Nb adatom on Al/Nb-terminated D022 Al3Nb(112), bulk-truncated surface | r2SCAN + transition-state theory with r2SCAN vibrations (remark: this method missed its lab check on pure metals' adatoms; its lowest form is Nb on Al's site plus Al adatom; a lower path may exist; uses lower magnetic states in which it wasn't relaxed) | log10 of the defect's own diffusion coefficient in cm²/s at 300 °C (along [11-1]) -14.6 | log10 of the surface mass-transport diffusivity δD in cm³/s at 100 °C (along [11-1], stoichiometric crystal) -58.9 | log10 of the surface mass-transport diffusivity δD in cm³/s at 300 °C (along [11-1], stoichiometric crystal) -41.5 | log10 of the surface mass-transport diffusivity δD in cm³/s at 400 °C (along [11-1], stoichiometric crystal) -36.7
ScAl [No. 221], Al self-interstitial | r2SCAN + transition-state theory with r2SCAN vibrations (remark: this method missed its lab check on diffusion in compounds) | log10 of the defect's own diffusion coefficient in cm²/s at 300 °C -9.7
Al2Ca [No. 227], missing Al atom | PBEsol + transition-state theory with r2SCAN vibrations (remark: the same calculation in r2SCAN missed its lab check on diffusion in compounds) | log10 of the defect's own diffusion coefficient in cm²/s at 300 °C -8.8
the Al vacancy on Al/Ru-terminated Os2Al3-type Ru2Al3(112), ideal cut, lowest-energy termination | r2SCAN + transition-state theory with r2SCAN vibrations (remark: this method missed its lab check on pure metals' adatoms; this ideal face wouldn't be stable in equilibrium; uses lower magnetic states in which it wasn't relaxed) | log10 of the defect's own diffusion coefficient in cm²/s at 300 °C (along [-110]) -11.2 | log10 of the surface mass-transport diffusivity δD in cm³/s at 100 °C (along [-110], stoichiometric crystal) -39.0 | log10 of the surface mass-transport diffusivity δD in cm³/s at 300 °C (along [-110], stoichiometric crystal) -28.9 | log10 of the surface mass-transport diffusivity δD in cm³/s at 400 °C (along [-110], stoichiometric crystal) -26.1
Ru2Si [No. 62], Ru_Si-V_Si pair | PBEsol + transition-state theory with r2SCAN vibrations (remark: the same calculation in r2SCAN missed its lab check on diffusion in compounds; its lowest form is Ru vacancy plus 2 × Ru on Si's site; a lower path may exist) | log10 of the defect's own diffusion coefficient in cm²/s at 300 °C (along c) -33.5
NiSi [No. 62], V_Ni–V_Si complex | RPBE + transition-state theory with r2SCAN vibrations (remark: the same calculation in r2SCAN missed its lab check on diffusion in compounds) | log10 of the defect's own diffusion coefficient in cm²/s at 300 °C (along a) -9.8
Y adatom on Al-terminated D019 Al3Y(10-11), bulk-terminated, minimum-surface-energy termination | PBEsol + transition-state theory with r2SCAN vibrations (remark: the same calculation in r2SCAN missed its lab check on pure metals' adatoms; its lowest form is Y on Al's site plus Al adatom; a lower path may exist; this ideal face wouldn't be stable in equilibrium) | log10 of the defect's own diffusion coefficient in cm²/s at 300 °C (across [010]) -14.3 | log10 of the surface mass-transport diffusivity δD in cm³/s at 100 °C (across [010], stoichiometric crystal) -44.6 | log10 of the surface mass-transport diffusivity δD in cm³/s at 300 °C (across [010], stoichiometric crystal) -31.8 | log10 of the surface mass-transport diffusivity δD in cm³/s at 400 °C (across [010], stoichiometric crystal) -28.3
Ni5Al3 [No. 65], Ni_Al-V_Al pair, a < b setting | r2SCAN + transition-state theory with r2SCAN vibrations (remark: this method missed its lab check on diffusion in compounds; a lower form of the defect may exist) | log10 of the defect's own diffusion coefficient in cm²/s at 300 °C (along c) -15.6
CaSi [Cmcm], interstitial Ca | RPBE + transition-state theory with r2SCAN vibrations (remark: the same calculation in r2SCAN missed its lab check on diffusion in compounds; a lower path may exist) | log10 of the defect's own diffusion coefficient in cm²/s at 300 °C (along b) -11.6
LaSi2 [No. 141], missing Si atom | PBEsol + transition-state theory with r2SCAN vibrations (remark: the same calculation in r2SCAN missed its lab check on diffusion in compounds) | log10 of the defect's own diffusion coefficient in cm²/s at 300 °C (along c) -4.9
Au adatom on Al/Au-terminated fluorite AuAl2(110), bulk-truncated surface | r2SCAN + transition-state theory with r2SCAN vibrations (remark: this method missed its lab check on pure metals' adatoms; may depend on the cell's size; this ideal face wouldn't be stable in equilibrium) | log10 of the defect's own diffusion coefficient in cm²/s at 300 °C (across [-110]) -12.9
Cu2Al3 [P-3m1], Al on Cu's site paired with one Cu vacancy | RPBE + transition-state theory with r2SCAN vibrations (remark: the same calculation in r2SCAN missed its lab check on diffusion in compounds; a lower path may exist) | log10 of the defect's own diffusion coefficient in cm²/s at 300 °C (along c) -12.3
Rh2Si [No. 62], Si self-interstitial | r2SCAN + transition-state theory with r2SCAN vibrations (remark: this method missed its lab check on diffusion in compounds) | log10 of the defect's own diffusion coefficient in cm²/s at 300 °C (along b) -6.6
Al5Mo [No. 167], missing Al atom | PBEsol + transition-state theory with r2SCAN vibrations (remark: the same calculation in r2SCAN missed its lab check on diffusion in compounds) | log10 of the defect's own diffusion coefficient in cm²/s at 300 °C (along c) -7.8
atomic Pd(ads) on the Pd-terminated (11-20) plane of Fe2P-type Pd2Si, bulk-terminated, minimum-surface-energy termination | r2SCAN + transition-state theory with r2SCAN vibrations (remark: this method missed its lab check on pure metals' adatoms; the vibrations may not be converged with the k-points; this ideal face wouldn't be stable in equilibrium; the crystal distorts easily, so it may depend on the cell; may be far off, as the crystal is nearly unstable; an unusually small prefactor, for which the harmonic approximation is untested) | log10 of the defect's own diffusion coefficient in cm²/s at 300 °C (along [001]) -11.5
the Al adatom on Al/Cu-terminated C2/m CuAl(20-1), ideal cut, cell with β = 125° | PBEsol + transition-state theory with r2SCAN vibrations (remark: the same calculation in r2SCAN missed its lab check on pure metals' adatoms; another, rearranged cut of this plane is lower; this ideal face wouldn't be stable in equilibrium) | log10 of the defect's own diffusion coefficient in cm²/s at 300 °C (across [0-10]) -12.3
vacancy left by removing one Si atom from the Si-terminated (10-11) surface of C40 TaSi2, surface reconstructed within the as-cleaved cell, lowest-energy structure found | RPBE + transition-state theory with r2SCAN vibrations (remark: the same calculation in r2SCAN missed its lab check on pure metals' adatoms; its lowest form is 2 × Si vacancy plus Si adatom; a lower path may exist) | log10 of the defect's own diffusion coefficient in cm²/s at 300 °C (along [010]) -11.0 | log10 of the surface mass-transport diffusivity δD in cm³/s at 100 °C (along [010], stoichiometric crystal) -30.7 | log10 of the surface mass-transport diffusivity δD in cm³/s at 300 °C (along [010], stoichiometric crystal) -23.4 | log10 of the surface mass-transport diffusivity δD in cm³/s at 400 °C (along [010], stoichiometric crystal) -21.4
ZrAl [No. 63], Al_Zr-V_Zr pair | RPBE + transition-state theory with r2SCAN vibrations (remark: the same calculation in r2SCAN missed its lab check on diffusion in compounds; its lowest form is Al vacancy plus 2 × Al on Zr's site) | log10 of the defect's own diffusion coefficient in cm²/s at 300 °C (along a) -16.8
Pt2Al3 [No. 164], V_Pt–V_Al complex | RPBE + transition-state theory with r2SCAN vibrations (remark: the same calculation in r2SCAN missed its lab check on diffusion in compounds; a lower path may exist) | log10 of the defect's own diffusion coefficient in cm²/s at 300 °C (in the basal plane) -13.4
Ni2Al3 [No. 164], missing Ni atom | PBEsol + transition-state theory with r2SCAN vibrations (remark: the same calculation in r2SCAN missed its lab check on diffusion in compounds) | log10 of the defect's own diffusion coefficient in cm²/s at 300 °C (in the basal plane) -22.8
ScSi [No. 63], Si self-interstitial | r2SCAN + transition-state theory with r2SCAN vibrations (remark: this method missed its lab check on diffusion in compounds) | log10 of the defect's own diffusion coefficient in cm²/s at 300 °C (along a) -14.3
Zr-site vacancy at the Si/Zr-terminated surface of the CrB-type ZrSi(001) slab, bulk-truncated surface | RPBE + transition-state theory with r2SCAN vibrations (remark: the same calculation in r2SCAN missed its lab check on pure metals' adatoms; uses lower magnetic states in which it wasn't relaxed; this ideal face wouldn't be stable in equilibrium) | log10 of the defect's own diffusion coefficient in cm²/s at 300 °C (along [100]) -20.6 | log10 of the surface mass-transport diffusivity δD in cm³/s at 100 °C (along [100], stoichiometric crystal) -46.1 | log10 of the surface mass-transport diffusivity δD in cm³/s at 300 °C (along [100], stoichiometric crystal) -33.1 | log10 of the surface mass-transport diffusivity δD in cm³/s at 400 °C (along [100], stoichiometric crystal) -29.5
AuAl [P21/m], Au-Al divacancy, cell with β = 92° | r2SCAN + transition-state theory with r2SCAN vibrations (remark: this method missed its lab check on diffusion in compounds; a lower path may exist) | log10 of the defect's own diffusion coefficient in cm²/s at 300 °C (along b) -5.8
adsorbed Ru atom on Ru/Si-terminated RuSi(110) (CsCl structure), bulk-truncated surface | RPBE + transition-state theory with r2SCAN vibrations (remark: the same calculation in r2SCAN missed its lab check on pure metals' adatoms; its lowest form is Ru on Si's site plus Si adatom; uses lower magnetic states in which it wasn't relaxed) | log10 of the defect's own diffusion coefficient in cm²/s at 300 °C (along [001]) -10.8 | log10 of the surface mass-transport diffusivity δD in cm³/s at 100 °C (along [001], stoichiometric crystal) -58.5 | log10 of the surface mass-transport diffusivity δD in cm³/s at 300 °C (along [001], stoichiometric crystal) -41.3 | log10 of the surface mass-transport diffusivity δD in cm³/s at 400 °C (along [001], stoichiometric crystal) -36.6